Compound; Symmetry; Method; Result
CaVF6; P-1; r2SCAN+U; "hole mass (at 13° from [1−1−1]) 11 m_e; hole mass (at 17° from [1−11]) 32 m_e; hole mass (at 11° from [11−1]) 46 m_e"
Na3IrH6; Pnma; r2SCAN; "hole mass (along b) 21 m_e; hole mass (along c) 47 m_e"
LiMnV(PO4)2F2; P1; r2SCAN+U; hole mass (at 14° from b) 32 m_e
Na2MnO2; C2/c; r2SCAN+U; "hole mass (at 4° from the normal to the bc plane) 11 m_e; hole mass (at 4° from c) 37 m_e"